Calculated properties

Within r2SCAN ΔSCF, the O atom (of those within 4 Å) whose 1s level changes most at an O vacancy holding two H (charge 0) in amorphous InGaZnO4 (cooled at 270 K/ps) (remark: not checked against measurements; a learned potential made the glass; some sites include a lasting rearrangement of the glass) is found to have an avg. ΔBE(O 1s) (8 sites, vs. mean O BE of the defect-free film) of 0.18 eV, an O 1s core-level binding energy shift relative to the O average in the defect-free film (minimum over 8 sites) of -0.76 eV, a highest O 1s core-level shift among 8 sites, relative to the mean O 1s binding energy of the defect-free film of 0.61 eV and a dispersion (1 s.d.) of oxygen 1s core-level shifts among 8 sites of 0.46 eV.